DFT results

Within r2SCAN, with a core hole, CaRh (Cmcm) (element: Rh) is found to have a mean Rh 3d5/2 BE (with core hole) of 306.25 eV and a maximum Rh 3d5/2 BE difference between sites of 0.05 eV.